Computed values

According to HSE06, Ag on Zn's site next to a vacancy of O in wurtzite ZnO [P63mc] (charge +2, spin 1/2, about Cs symmetry) has a spin population summed over all Ag atoms of 0.40 electrons, a spin population summed over all O atoms of 0.58 electrons and a spin population summed over all Zn atoms of 0.02 electrons.